unimolecular decomposition of SiFClBr(g) to SiFCl(g) and Br(g) by CCSD(T)//ωB97X-D3(BJ) (remark: not checked against measurements) → bond dissociation energy at 0 K 1.97 eV
Ta(NMe2)5 adsorbed on bare AlN(10-10), adsorbed without dissociation, 0.59/nm² by r²SCAN+rVV10 (remark: partly dissociated, with a bond stretched by over 18%; at best metastable, as a reacted form is lower in r2SCAN+rVV10) → shortest bond from adsorbate Ta to surface N 2.19 Å, shortest bond from adsorbate N to surface Al 1.89 Å, largest change in Ta-N bond length on adsorption 0.482 Å, largest change in C-N bond length on adsorption 0.038 Å, largest change in C-H bond length on adsorption 0.019 Å
one antimony atom on an unsupported, defect-free hexagonal bilayer of SiO2 by r²SCAN+rVV10 (remark: this method missed its lab check; the top is a crossing of two electronic states) → energy relative to the free atom (at the transition state for passing through) 2.55 eV, energy relative to bulk Sb (at the transition state for passing through) 5.34 eV
reaction RuH2(PF3)4(g) + O3(g) → Ru(s) + 4 PF3(g) + O2(g) + H2O(g) by rev-vdW-DF2 (remark: this method missed its lab check, putting depositions too far uphill) → electronic reaction energy -1.61 eV, reaction free energy with each gas at 1 bar (200 °C) -4.70 eV, reaction free energy with each gas at 1 bar (300 °C) -5.32 eV, reaction free energy with each gas at 1 bar (400 °C) -5.92 eV
W(110), with half a layer of O in threefold hollows (2×1), etch step *W + *OH + HF(g) → *W-F + H2O(g) (HF turning OH into H2O; once the site has reacted with 1 HF), surface area of 1.13 nm² per cell by rev-vdW-DF2//r²SCAN+rVV10 (remark: not checked against measurements; a better way to the gas may need less) → desorption energy of the gaseous product 0.98 eV
Ga_Cu in Cu(100) (site depth 5.4 Å) by rev-vdW-DF2 → height of Ga above the clean surface's top atoms -5.33 Å, displacement of Ga from the lattice site 0.03 Å, distance from Ga to the nearest Cu 2.57 Å, Bader charge of Ga 0.26 e, largest displacement of a host atom 0.08 Å
Be-substituted wurtzite ZnO (8.33% cation-site substitution), cell and ions relaxed to zero stress, one Zn44Be4O48 SQS cell, single ferroelectric domain by HSE (remark: the same calculation in r2SCAN+rVV10 missed its lab check) → piezoelectric constant d33 8.9 pm/V, piezoelectric constant d31 -4.3 pm/V, piezoelectric constant d15 -8.9 pm/V, piezoelectric constant d33,f of a clamped film (along c) 4.88 pm/V
single N-for-O substitution in an amorphous oxide with cation composition In:Ga:Zn = 2:1:2, oxygen site, original nearest neighbors: Ga 1.82 Å, In 2.17 Å, In 2.27 Å, In 2.31 Å by HSE (remark: a learned potential made the glass; not checked against measurements, and a related check on crystals missed; one site in one model) → transition level above valence band (+1/-1) 1.19 eV
tetragonal (P42/nmc) phase of ZrO2 doped with Bi on 6.25% of cation sites, with 1.56% of the O sites vacant for charge compensation, fully relaxed, single Zr30Bi2O63 SQS by GGA-PBEsol (remark: the same calculation in r2SCAN+rVV10 missed its lab check) → mean static permittivity (at fixed strain) 51.4, lowest principal static permittivity (at fixed strain) 22.4, middle principal static permittivity (at fixed strain) 58.2, highest principal static permittivity (at fixed strain) 73.7
gaseous WI3, name: tungsten triiodide by B2GP-PLYP-D3(BJ)//ωB97X-D3(BJ) (remark: not checked against measurements; probably a little low, as the bonds to iodine come out too short) → vertical electron affinity 1.81 eV, anion vertical detachment energy 2.52 eV
CH3C(CH3)CH3_ads → CH3C(CH2)CH3_ads + H_ads on aluminum-terminated RuAl(100) by harmonic transition-state theory on RPBE//rev-vdW-DF2 → log10 of the forward rate constant in s⁻¹ (200 °C) -0.2, log10 of the forward rate constant in s⁻¹ (300 °C) 2.2, log10 of the forward rate constant in s⁻¹ (400 °C) 3.9, log10 of the backward rate constant in s⁻¹ (300 °C, per site at unit coverages) 4.8
gaseous Hdmpd⁺, doublet, cation of: 2,4-dimethyl-1,3-pentadiene by ωB97X-D3(BJ) → Hirshfeld charge on the CH2 group 0.25 e, least positive Hirshfeld charge on one C atom that bears no H 0.05 e, most positive Hirshfeld charge on one C atom that bears no H 0.13 e, least positive Hirshfeld charge on one CH3 group 0.13 e, most positive Hirshfeld charge on one CH3 group 0.18 e, Hirshfeld charge on the CH group 0.09 e
gaseous Nb(NH2)4, name: tetraamidoniobium by binary-encounter-Bethe (BEB) theory on Hartree-Fock orbitals with an ωB97M-V threshold (remark: not checked against measurements; Hartree-Fock's electronic state may differ from DFT's) → electron-impact ionization rate coefficient (Maxwellian electrons, kT = 2 eV) 8.5e-16 m³/s, electron-impact ionization rate coefficient (Maxwellian electrons, kT = 3 eV) 4.8e-15 m³/s, electron-impact ionization rate coefficient (Maxwellian electrons, kT = 5 eV) 2.5e-14 m³/s, electron-impact ionization rate coefficient (Maxwellian electrons, kT = 10 eV) 1.1e-13 m³/s
the gas-phase dissociative ionization e⁻ + SiHFBrI → SiHFBr + I⁺ + 2 e⁻ by PBE0-D3(BJ)//ωB97X-D3(BJ) (remark: not checked against measurements) → thermochemical threshold energy at 0 K 13.54 eV
clean (111) surface of aluminum, surface Al atom (bonded to 9 Al, and to C of the adsorbate; 0.1 Å above the adsorbate-free surface's top heavy atom; one of 3 alike) beside reacted CF2 (split into CF (on Al) and F (on Al)), θ = 0.91 nm⁻² by r²SCAN ΔSCF on r²SCAN+rVV10 geometries (remark: its lab check passed, but had no case like this; other products may be lower) → core-level Al 2p3/2 binding energy (from the Fermi level, calibrated to one measured line) 72.53 eV, core-level Al 2p3/2 binding-energy shift (relative to the substrate's own line) -0.12 eV, initial-state part of the Al 2p3/2 shift (relative to the substrate's own line) -0.19 eV, final-state (screening) part of the Al 2p3/2 shift (relative to the substrate's own line) 0.07 eV
amorphous Si2N2O with 1.7 NH2, 3.4 OH and 3.4 NH per nm², reaction Ru(tmm)(CO)3 → Ru(tmm)(CO)2* + CO (Ru(tmm)(CO)3 = tricarbonyl(trimethylenemethane)ruthenium), 1.18 nm² cell, gas at 10 Pa by transition-state theory on ωB97M-V//r²SCAN+rVV10 (remark: r2SCAN+rVV10 missed its lab check on sticking probabilities; its edge-sharing tetrahedra may be unusually reactive; one patch of a glass that a learned potential made; the slab has a lower form; with estimated vibrations) → log10 of the net rate per site in s⁻¹, ignoring competing reactions (150 °C) -11.2, log10 of the net rate per site in s⁻¹, ignoring competing reactions (250 °C) -9.1, log10 of the net rate per site in s⁻¹, ignoring competing reactions (350 °C) -7.6, log10 of the net rate per site in s⁻¹, ignoring competing reactions (450 °C) -6.5